Relaxed structures from a DFT study of the aqueous cleavage of the Si-O bond of Si(OH)3-OGe(OH)3 (a cluster model of SiGe's oxide) by H3PO4 with H3O⁺; 3 further explicit waters, its parts already together

They can include metastable forms and fragments. Learned potentials proposed many of the starting structures.

The reactants' complex (1 Ge, 18 H, 15 O, 1 P and 1 Si atoms, charge +1, singlet), relaxed in B3LYP-D4 in a continuum of water:
36
pbc="F F F"
O -1.027 0.274 -2.292
Ge -0.806 1.651 -1.163
O -1.791 1.482 0.288
O -1.271 3.076 -2.092
O 0.91 1.594 -0.787
Si 2.047 1.933 0.324
O 1.445 2.119 1.816
O 2.844 3.325 0.034
O 3.058 0.629 0.186
O -0.453 0.282 2.229
P -0.196 -1.196 2.216
O -1.371 -1.99 2.944
O 1.125 -1.408 3.082
O -0.048 -1.888 0.878
O 2.057 -1.67 -0.573
O -1.872 -1.839 -0.905
O -3.734 -0.489 0.165
O 1.251 -1.177 -2.924
H -1.619 0.477 -3.037
H -1.301 1.023 1.032
H -1.386 3.868 -1.539
H 0.766 1.448 2.093
H 3.375 3.412 -0.772
H 3.86 0.59 0.73
H 1.44 -2.327 3.135
H -1.653 -1.608 3.794
H -1.147 -1.906 -0.18
H 2.502 -0.817 -0.275
H 1.728 -1.51 -1.547
H 1.229 -1.78 0.017
H -1.543 -1.134 -1.537
H -2.688 -1.392 -0.442
H -3.181 0.323 0.259
H -3.963 -0.755 1.07
H 0.428 -0.651 -2.801
H 0.987 -1.966 -3.423

The products' complex (1 Ge, 18 H, 15 O, 1 P and 1 Si atoms, charge +1, singlet), relaxed in B3LYP-D4 in a continuum of water:
36
pbc="F F F"
O 0.098 1.986 -3.357
Ge 0.261 0.928 -1.953
O -0.391 1.925 -0.644
O -0.686 -0.556 -2.257
O 1.921 0.396 -1.604
Si 1.26 -2.439 0.512
O 1.666 -3.917 1.042
O -0.191 -2.355 -0.228
O 2.429 -2.014 -0.518
O -0.348 0.56 1.685
P 0.826 -0.019 2.395
O 2.1 0.863 2.429
O 0.603 -0.24 3.939
O 1.218 -1.428 1.832
O 2.997 2.021 0.295
O -2.304 -1.176 0.956
O -3.106 2.235 -0.933
O -3.132 -0.271 -1.313
H 0.395 1.572 -4.184
H -0.345 1.454 0.23
H -0.437 -1.282 -1.632
H 1.091 -4.389 1.663
H -1.004 -2.085 0.274
H 2.301 -1.153 -0.995
H -0.182 -0.766 4.176
H 2.421 1.311 1.573
H 2.374 1.016 -0.975
H -2.875 -1.509 1.665
H 2.669 2.932 0.21
H 3.966 2.093 0.315
H -1.724 -0.475 1.348
H -2.932 -0.646 -0.386
H -2.124 2.304 -0.841
H -3.338 2.768 -1.71
H -3.212 0.76 -1.193
H -2.264 -0.405 -1.813

An intermediate (1 Ge, 18 H, 15 O, 1 P and 1 Si atoms, charge +1, singlet), relaxed in B3LYP-D4 in a continuum of water:
36
pbc="F F F"
O -2.953 1.224 0.071
Ge -1.249 1.057 0.548
O -0.961 1.714 2.17
O -0.145 2.008 -0.481
O -0.994 -0.657 0.313
Si 0.332 -1.654 0.232
O 0.625 -2.745 1.437
O -0.573 -2.767 -0.754
O 1.532 -1.364 -0.922
O 3.129 0.943 2.457
P 2.557 0.465 1.105
O 1.271 -0.312 1.271
O 3.71 -0.408 0.499
O 2.341 1.701 0.179
O -1.601 -1.502 -2.713
O 1.364 2.377 3.588
O 0.174 0.48 -2.72
O -3.786 -0.469 -1.922
H -3.29 2.134 0.107
H -1.668 1.484 2.798
H -0.107 1.615 -1.392
H 1.17 -2.421 2.168
H -0.162 -3.623 -0.942
H 1.545 -2 -1.654
H -4.382 -1.123 -1.523
H -1.21 -2.082 -1.945
H 3.347 -0.954 -0.237
H 1.376 1.887 -0.083
H 2.457 1.545 2.983
H -0.969 -0.728 -2.832
H 1.201 2.131 4.512
H 0.533 2.152 3.105
H 0.919 0.011 -2.29
H 0.523 0.831 -3.554
H -3.554 0.157 -1.194
H -2.503 -1.107 -2.385

An intermediate (1 Ge, 18 H, 15 O, 1 P and 1 Si atoms, charge +1, singlet), relaxed in B3LYP-D4 in a continuum of water:
36
pbc="F F F"
O -1.564 2.298 0.702
Ge -2.151 1.97 -0.959
O -2.13 3.446 -1.93
O -3.78 1.298 -1.009
O -0.923 0.921 -1.732
Si -0.497 -0.92 -1.093
O -0.15 -2.497 -0.507
O -1.801 -0.588 -0.121
O -0.614 -1.392 -2.665
O 0.71 1.207 1.413
P 1.676 0.827 0.219
O 0.985 -0.334 -0.565
O 2.935 0.213 0.9
O 2.049 1.987 -0.626
O -0.361 -0.773 3.108
O 3.085 -2.227 1.887
O 0.524 -2.836 1.907
O 0.896 2.097 -3.045
H -1.67 3.231 0.955
H -2.873 4.041 -1.732
H -3.781 0.409 -0.612
H -0.698 -3.215 -0.859
H -2.019 -1.246 0.556
H -0.917 -0.726 -3.299
H 1.519 -2.693 1.926
H -0.004 -0.042 2.558
H 2.915 -0.719 1.278
H 1.333 1.518 -3.689
H -0.134 1.697 1.156
H -1.326 -0.681 3.062
H 3.642 -2.787 1.32
H 3.513 -2.23 2.759
H 0.118 -2.032 2.415
H 0.236 -2.735 0.915
H -0.232 1.398 -2.339
H 1.49 2.117 -2.251

An intermediate (1 Ge, 18 H, 15 O, 1 P and 1 Si atoms, charge +1, singlet), relaxed in B3LYP-D4 in a continuum of water:
36
pbc="F F F"
O -2.374 2.255 -1.244
Ge -1.023 1.675 -0.289
O -1.481 1.142 1.353
O 0.118 3.035 -0.105
O -0.294 0.28 -1.066
Si 0.903 -0.79 -0.69
O 0.523 -1.974 0.43
O 0.172 -1.86 -2.099
O 2.352 -0.8 -1.494
O 3.08 1.158 2.392
P 2.831 1.015 0.935
O 1.569 0.186 0.609
O 4.066 0.321 0.231
O 2.677 2.398 0.19
O -2.356 -2.153 -2.149
O 1.42 -0.125 4.065
O -0.467 -0.926 2.624
O -3.77 0.213 -2.373
H -2.901 1.515 -1.648
H -0.067 -1.422 1.84
H -0.009 3.725 -0.78
H 0.044 -2.755 0.114
H 0.57 -2.726 -2.293
H 2.412 -1.215 -2.367
H -4.65 0.119 -1.972
H -0.855 -1.969 -2.121
H 3.769 -0.135 -0.597
H 1.728 2.706 0.083
H 2.076 0.336 3.474
H -2.666 -2.573 -1.331
H 1.9 -0.865 4.469
H -1.935 1.824 1.876
H -0.892 -0.107 2.221
H 0.331 -0.604 3.236
H -3.943 0.399 -3.311
H -2.858 -1.304 -2.213

An intermediate (1 Ge, 18 H, 15 O, 1 P and 1 Si atoms, charge +1, singlet), relaxed in B3LYP-D4 in a continuum of water:
36
pbc="F F F"
O -2.628 1.676 -2.255
Ge -1.386 1.661 -0.985
O -2.11 1.432 0.629
O -0.483 3.165 -0.94
O -0.359 0.323 -1.471
Si 0.157 -1.113 -0.878
O -0.883 -1.985 0.093
O -0.578 -1.896 -2.441
O 1.593 -1.741 -1.342
O 1.072 0.654 2.957
P 0.924 -0.618 2.116
O 0.855 -0.315 0.618
O -0.386 -1.352 2.554
O 2.139 -1.525 2.437
O -2.848 -0.952 -3.205
O -0.727 2.347 2.768
O 1.922 2.378 0.046
O 3.752 -1.735 0.451
H -3.401 2.226 -2.044
H -2.602 0.6 0.733
H 0.426 2.997 -0.567
H -1.49 -2.617 -0.319
H -0.512 -2.855 -2.579
H 2.352 -1.665 -0.724
H 4.399 -1.013 0.384
H -1.501 -1.569 -2.743
H -0.806 -1.781 1.75
H 2.833 -1.622 1.691
H 0.305 1.399 2.882
H -3.608 -1.389 -2.79
H -1.275 2.047 1.997
H -0.366 3.211 2.512
H 2.153 2.753 0.91
H 1.681 1.451 0.237
H 4.27 -2.557 0.413
H -2.884 -0.017 -2.897

The reactants' complex (1 Ge, 18 H, 15 O, 1 P and 1 Si atoms, charge +1, singlet), relaxed in B3LYP-D4 in a continuum of water:
36
pbc="F F F"
O -2.698 1.159 -0.069
Ge -1.059 0.816 0.514
O -0.809 1.387 2.167
O 0.239 1.594 -0.41
O -0.935 -0.928 0.347
Si 0.115 -2.084 -0.119
O 0.757 -2.899 1.127
O -0.843 -3.073 -1.031
O 1.35 -1.496 -1.012
O 3.223 1.404 2.867
P 2.963 0.308 1.785
O 1.918 -0.682 2.143
O 4.425 -0.285 1.65
O 2.718 1.027 0.406
O -1.941 -1.47 -2.916
O 1.198 2.929 3.242
O -0.336 0.639 -2.983
O -3.955 -0.486 -1.825
H -2.959 2.092 0.008
H -1.54 1.172 2.77
H 0.164 1.342 -1.364
H 1.317 -2.292 1.67
H -0.472 -3.898 -1.384
H 1.172 -0.856 -1.716
H -4.469 -1.145 -1.331
H -1.552 -2.145 -2.29
H 4.495 -1.062 1.069
H 1.774 1.214 0.129
H 2.423 2.021 3.056
H -1.292 -0.697 -2.988
H 0.989 3.063 4.18
H 0.439 2.416 2.874
H 0.426 0.517 -3.575
H -0.851 1.356 -3.391
H -3.576 0.126 -1.145
H -2.82 -1.086 -2.455
